Computed values

Calculations on C6H2K2N2O4 [Pnma] with r²SCAN+rVV10 shifted to the HSE06 gap yield an absorption threshold for vertical transitions at α = 1 μm⁻¹ of 4.03 eV, a calculated optical absorption onset relative to Eg of 0.20 eV, an absorption threshold for vertical transitions at α = 10 μm⁻¹ of 5.26 eV, an α at 589 nm (direct transitions only) of 0.00 per μm and a limiting efficiency of a 0.5-micrometre-thick solar cell based on the direct absorption spectrum of 0.0 %. With r²SCAN+rVV10 shifted to the HSE06 gap, we obtain for Sn3MgCl8 [C222] a calculated optical absorption onset relative to Eg of 0.05 eV, an absorption threshold for vertical transitions at α = 10 μm⁻¹ of 2.72 eV, an α at 589 nm (direct transitions only) of 0.00 per μm and a limiting efficiency of a 0.5-micrometre-thick solar cell based on the direct absorption spectrum of 13.2 %. With r²SCAN, we obtain for BiNiY [P63mc] a formation enthalpy of -0.7 eV per atom. With r²SCAN, we obtain for VSrSbO6 [P-31c] an effective mass of electrons of 1.40 m₀. Calculations on Mn4As6S3 [R3m] with r²SCAN yield a Mn 3d orbital occupancy per atom of 5.5, a band center ε_3d − EF of occupied Mn states of -3.13 eV, an As 4s orbital occupancy per atom of 1.8, a band center ε_4s − EF of occupied As states of -10.87 eV, an As 4p orbital occupancy per atom of 3.4 and a band center ε_4p − EF of occupied As states of -3.25 eV. With r²SCAN+rVV10, we obtain for AlSc2K3Se6 [C2/m] an a-axis hole effective mass of 0.51 m₀, a hole effective mass along the b axis of 0.58 m₀ and a hole effective mass mh* normal to the (001) plane of 4.3 m₀. Calculations on AlGaPtRh [P4mm] with r²SCAN yield an interband ε2 at 0.5 eV of 51, an interband ε2 at 0.75 eV of 45, an interband ε2 at 1 eV of 19, an interband ε2 at 1.25 eV of 12, an interband ε2 at 1.5 eV of 12 and an interband ε2 at 2 eV of 8.3. With r²SCAN, we obtain for ScAu3 [Pmmn] an intensity reflection coefficient at 450 nm of 39 %, an intensity reflection coefficient at 550 nm of 50 %, an intensity reflection coefficient at 633 nm of 56 % and an intensity reflection coefficient at 650 nm of 56 %. With r²SCAN, we obtain for Rh4MnMg3 [Pmmm] an average atomic basin volume of magnesium from Bader analysis of 5.1 Å^3, an average atomic basin volume of manganese from Bader analysis of 10.9 Å^3 and an average atomic basin volume of rhodium from Bader analysis of 22.4 Å^3. With r²SCAN+rVV10, we obtain for NH4(HBr)Br [Imm2] an electron effective mass for density of states calculations of 0.40 m₀, an effective conduction band density of states (300 K) of 6.4e+18 cm^-3, a gap to the next-higher conduction band of 1.13 eV, a valence-band hole effective mass of 1.2 m₀, a density of states effective mass of holes of 14 m₀ and a NV (300 K) of 1.4e+21 cm^-3. With HSE, we obtain for MnPbBaS3 [Cmcm] a calculated minimum direct band gap of 2.43 eV and a calculated band gap with SOC of 2.12 eV. With r²SCAN, we obtain for Li2PaIrO6 [R-3] an absolute value of eQV_zz/h at the oxygen nucleus of 5.19 MHz and a highest O NQR frequency of 1.54 MHz. Calculations on AuMoTa2 [P4/mmm] with r²SCAN yield an interband ε2 at 0.5 eV of 51, an interband ε2 at 0.75 eV of 37, an interband ε2 at 1 eV of 29, an interband ε2 at 1.25 eV of 25, an interband ε2 at 1.5 eV of 19 and an interband ε2 at 2 eV of 21. Calculations on Sc2MgGa3 [Fmmm] with r²SCAN yield a Sc 3d orbital occupancy per atom of 2.0, a band center ε_3d − EF of occupied Sc states of -1.55 eV, a Ga 4s orbital occupancy per atom of 1.1, a band center ε_4s − EF of occupied Ga states of -6.84 eV, a Ga 4p orbital occupancy per atom of 2.6 and a band center ε_4p − EF of occupied Ga states of -2.92 eV. With r²SCAN, we obtain for Rh2Co [Cm] an average atomic basin volume of cobalt from Bader analysis of 10.6 Å^3 and an average atomic basin volume of rhodium from Bader analysis of 14.2 Å^3. With r²SCAN, we obtain for La4O2Se3 [C2/m] an electronic density of states at the Fermi level N(EF) of 0.36 per eV per atom. Calculations on SnPdSr2 [Amm2] with r²SCAN yield an ε1 at 633 nm of -3.2 and an imaginary dielectric function ε2(633 nm) of 9.7. With r²SCAN+rVV10, we obtain for C18H14N2S4 [P21/c] an average Bader charge of C of 0.06 e, an average Bader charge of H of 0.05 e, an average Bader charge of N of -1.34 e and an average Bader charge of S of 0.25 e. With r²SCAN, we obtain for Zn2Ir4FeZr [P4/mmm] a volume magnetization μ0M of 0.42 T and a spin polarization at EF of 53 %. Calculations on PdSrIO6 [C2] with r²SCAN yield a mean atomic volume of 14 Å³ per atom. Calculations on La3Ir2Zn9 [Immm] with r²SCAN yield a volume-normalized absorption cross section of a small nanosphere in water (400–700 nm) of 18 μm²/μm³ and a volume-normalized absorption cross section of a small nanosphere in water (700–1350 nm) of 4.9 μm²/μm³. With r²SCAN, we obtain for Mg6Ag5Bi [Immm] a product of resistivity and electron mean free path along the least favourable axis of 17.5 ×10⁻¹⁶ Ω m². Calculations on SnP15 [P-1] with r²SCAN+rVV10 yield a Fermi-level DOS projected onto Sn 5s orbitals (per eV per Sn atom) of 0.004, a Fermi-level DOS projected onto Sn 5p orbitals (per eV per Sn atom) of 0.49 and a Fermi-level DOS projected onto P 3p orbitals (per eV per P atom) of 0.073. With r²SCAN, we obtain for ZrPt2Au [I4/mmm] a density of states at the Fermi level with spin-orbit coupling of 0.31 per eV per atom. With r²SCAN, we obtain for NH4PbCl3 [R3] an electron effective mass for density of states calculations of 0.93 m₀, an effective conduction band density of states (300 K) of 2.3e+19 cm^-3, a gap to the next-higher conduction band of 0.53 eV, a valence-band hole effective mass of 0.49 m₀, a density of states effective mass of holes of 0.48 m₀ and a NV (300 K) of 8.4e+18 cm^-3. Calculations on AgCa2AtO6 [R3] with r²SCAN yield a volume-normalized absorption cross section of a small nanosphere in water (400–700 nm) of 15 μm²/μm³ and a volume-normalized absorption cross section of a small nanosphere in water (700–1350 nm) of 12 μm²/μm³. With r²SCAN, we obtain for Al3Ca2O6F [P-1] a splitting of the top two valence bands of 0.00 eV. Calculations on AlSrNaF6 [Pna21] with r²SCAN yield an effective mass of electrons of 0.56 m₀. With r²SCAN, we obtain for Cu6Pd5Co [Immm] a formation enthalpy of -0.1 eV per atom. With HSE, we obtain for TaNa3F8 [C2/c] a calculated band gap Eg of 7.2 eV. Calculations on C10H13ClN4O3 [P-1] with r²SCAN+rVV10 yield a hole mass mh at 11° off the b-axis of 8.9 m₀, a hole effective mass at 14° from the normal to the bc plane of 13 m₀ and a hole effective mass at 14° from the normal to the ab plane of 15 m₀. With r²SCAN+rVV10, we obtain for Ga2TlRbI4 [P2/m] a mean atomic volume of 40 Å³ per atom.